Calculated properties

We ran rev-vdW-DF2 on IrCl(CO)3/Ir(111) and found that its shortest Ir_ads–Ir_surf distance is 2.56 angstrom, its nearest surface Ir distance from adsorbate C is 1.87 angstrom, its nearest surface Ir distance from adsorbate Cl is 2.47 angstrom, its maximum Ir–C bond distance in the adsorbate is 2.43 angstrom, its maximum C–O bond distance in the adsorbate is 1.18 angstrom and its adsorbate Ir–Cl bond length is 2.45 angstrom.